First-principles data

crystal  space group  case  method  remark  result
β-Si3N4  P63/m  interstitial O, net spin 1 μB at charge -1 and 0 μB at charge -2  DD-r2SCAN  one charge is never the lowest (negative U); one vibration describes it poorly; such values missed their lab check  electron–phonon coupling strength (Huang–Rhys factor) in charge state -1, from the geometry of charge state -2 31; effective vibrational quantum ħΩ at charge -1 along the generalized coordinate Q between charge states -1 and -2 39 meV; electron–phonon coupling strength (Huang–Rhys factor) in charge state -2, from the geometry of charge state -1 47; effective vibrational quantum ħΩ at charge -2 along the generalized coordinate Q between charge states -1 and -2 45 meV; PL band width W(0 K) for electron capture by the -1 state 0.48 eV
monoclinic HfO2  P21/c  N on O's site, on the O site with 3 Hf neighbours at a mean 2.08 Å, net spin 0 μB at charge +3 and 1 μB at charge +2, in a metastable form at charge +2  DFT (r2SCAN)  one charge is never the lowest (negative U); a lower electronic state was found; one vibration describes it poorly; such values missed their lab check  electron–phonon coupling strength (Huang–Rhys factor) in charge state +3, from the geometry of charge state +2 22; effective vibrational quantum ħΩ at charge +3 along the generalized coordinate Q between charge states +3 and +2 55 meV; electron–phonon coupling strength (Huang–Rhys factor) in charge state +2, from the geometry of charge state +3 110; effective vibrational quantum ħΩ at charge +2 along the generalized coordinate Q between charge states +3 and +2 32 meV